An O atom (bonded to 3 In and 1 Ga; 2.83 Å from the defect) at interstitial H (charge -1; as a hydroxyl; nearest metals In at 2.6 Å, In at 2.6 Å, Ga at 2.7 Å, In at 2.7 Å and Ga at 3.0 Å) in amorphous In-Ga-Zn-O (In:Ga:Zn = 3:2:1) was studied in r²SCAN (remark: not checked against measurements; a learned potential made the glass; it may ionize in a larger cell; metals trap two of the electrons, and in HSE06 such forms are almost never as stable as charge +1; without the cell's charged background, about 0.2 eV higher per unit of positive charge; with the core hole its sign may differ), where its O 1s binding energy shift without final-state effects, relative to the O average in the defect-free film equals -0.01 eV and its O 1s binding energy shift without final-state effects, relative to the same atom in the absence of the defect equals 0.09 eV.